| crystal | system | method | remark | E<sub>seg</sub> relative to a substitutional site in bulk Cu (negative if bound) [eV] |
|---|---|---|---|---|
| Pd impurity in the Σ5 (001) twist GB of fcc Cu | solute on the roomiest Cu site, 0.64 nm² of boundary per solute atom | r2SCAN | this method missed its lab check | -0.31 |